DFT results

Ni at the (20-21)[1-210] symmetric tilt grain boundary in hcp Ru, most stable site, one solute atom per 0.72 nm² / r2SCAN meta-GGA / nearest Ru neighbor distance of the Ni solute 2.37 Å / QTAIM charge of the Ni solute -0.03 e / Hirshfeld-projected local moment on the Ni impurity atom 0.00 μ_B / atomic volume of the Ni solute (Voronoi) 13.4 Å3